Computed values

We ran r²SCAN+rVV10 on Ge(100)-p(2×2) + 6.3 HCl/nm², adsorbed on the bare buckled-dimer surface (lateral cell area of 1.28 nm²) (remark: a rebuilt layer, which a real surface needn't reach; from a provisional projection) and found that its mean Cl-Ge ICOHP (added Cl bonded to 1 Ge) is -6.25 eV and its mean Cl-Ge bond order ICOBI (added Cl bonded to 1 Ge) is 0.88.